DFT results

We ran r²SCAN on LaY₃Ru₄Pb₄Si₄ (space group No. 8) and found that its average distance from La to its 14 nearest neighbors is 3.336 angstrom and its average distance from Y to its 14 nearest neighbors is 3.295 angstrom.

We ran r²SCAN on La₃YRu₄Pb₄Si₄ (space group No. 8) and found that its average distance from La to its 14 nearest neighbors is 3.373 angstrom and its average distance from Y to its 14 nearest neighbors is 3.334 angstrom.